[HSE] cubic SrTiO3 (space group Pm-3m), Ir on Ti's site: minimum Ir–O interatomic distance in charge state +3 = 1.86 angstrom, displacement of Ir from the lattice site in charge state +3 = 0.00 angstrom, minimum Ir–O interatomic distance in charge state +2 = 1.90 angstrom, displacement of Ir from the lattice site in charge state +2 = 0.00 angstrom, minimum Ir–O interatomic distance in charge state +1 = 1.89 angstrom, displacement of Ir from the lattice site in charge state +1 = 0.00 angstrom
[r²SCAN] hexagonal La2O3 (space group P-3m1, trigonal), Ir_{La} defect (remark: this charge state isn't settled): minimum Ir–O interatomic distance in charge state +6 = 1.91 angstrom, displacement of Ir from the lattice site in charge state +6 = 0.50 angstrom
[HSE] alpha-TeO2 (space group P41212), Ir on Te's site (remark: this charge state isn't settled): minimum Ir–O interatomic distance in charge state +3 = 1.76 angstrom, displacement of Ir from the lattice site in charge state +3 = 0.37 angstrom